Computed values

| Crystal | Symmetry | System | Theory | Remark | Result |
|---|---|---|---|---|---|
| V on Cu(111) in pseudomorphic registry | - | - | r2SCAN+rVV10 | - | minimum principal heteroepitaxial strain from its own bcc (110) lattice (positive for tension) -15.4 %; algebraically larger principal epitaxial strain, with the film's own bcc (110) as the unstrained reference (tensile positive) 3.6 %; equi-biaxial in-plane strain referenced to volume-matched fcc (111) (positive = tensile) -5.0 % |
| Si-alloyed anatase TiO<sub>2</sub> with 1 Si on the Ti sublattice per 16 formula units | - | at zero stress | HSE06 on r2SCAN+rVV10 geometries | the same calculation in r2SCAN+rVV10 missed its lab check; these methods wrongly put other TiO2 phases below rutile | ΔE vs. rutile -80.5 meV per formula unit |
| ScPd | Pm-3m | r2SCAN structure | r2SCAN + Boltzmann transport with a constant mean free path | not checked against measurements | [ρ(B) − ρ(0)]/ρ(0) (orbital, B ⊥ J, mean of three axes, Bλ = 100 T nm) 0.47 %; [ρ(B) − ρ(0)]/ρ(0) (orbital, B ⊥ J, mean of three axes, Bλ = 1000 T nm) 14 %; longitudinal Lorentz-force magnetoresistance Δρ/ρ<sub>0</sub> (three-axis mean, B × mean free path = 100 T nm) 0.34 %; longitudinal Lorentz-force magnetoresistance Δρ/ρ<sub>0</sub> (three-axis mean, B × mean free path = 1000 T nm) 8.9 % |
| the gas-phase reaction SnMe3(NHEt) → SnHMe3 + HN=CHMe | - | - | PBE0-D3(BJ) | not checked against measurements | one-step enthalpic barrier at 298 K 233.3 kJ/mol; entropy change from reactants to transition state at 298 K and 1 bar, one step -15 J/(mol K) |
| hydroxylated monoclinic HfO2(-111), with 2.3 terminal OH and 2.3 bridging OH per nm², after replacing 4.6 OH per nm² by Cl | - | 1.31 nm² cell | r2SCAN+rVV10 | - | back-bond scission count per cell 0.0 |
| amorphous TiO<sub>2</sub> with 4.1×10¹⁴ OH/cm² | - | reaction O-[C5H13O2Si]* + Hf(NMe2)4 → O-Hf(NMe2)3* + [C5H13O2Si]NMe2 (Hf(NMe2)4 = tetrakis(dimethylamido)hafnium) at a full inhibitor layer of trimethoxy(propyl)silane (bound by Si(nPr)(OMe)3 + H* → SiC5H13O2* + CH4O; 2.0 per nm²), supercell area of 1.46 nm² | optB88-vdW//r2SCAN+rVV10 | not checked against measurements; one patch of a glass that a learned potential made; the separated products may be too high | ΔE, separated reactants → separated products -0.40 eV |
| Si (Fd-3m) with Al on 0.463% of the Si sites (2.3×10²⁰ cm⁻³) | - | periodic array of neutral dopants, at the undoped r2SCAN lattice, no spin-orbit coupling | LAK on r2SCAN geometries | not checked against measurements | Fermi level penetration into the valence band (rigid bands of the pure host, same hole density) 0.117 eV; DOS(E<sub>F</sub>) of the pristine host under equivalent rigid-band hole doping 3e+21 per eV per cm³ |
| gas-phase reaction MoF5(NH2) → MoF5 + NH2 | - | - | ωB97M-V//PBE0-D3(BJ) | not checked against measurements | ΔH<sub>diss</sub>(298 K) of the bond 202.4 kJ/mol; ΔG (298 K, 1 bar) 149 kJ/mol; ΔG (500 K, 1 bar) 113 kJ/mol; ΔG (700 K, 1 bar) 79 kJ/mol |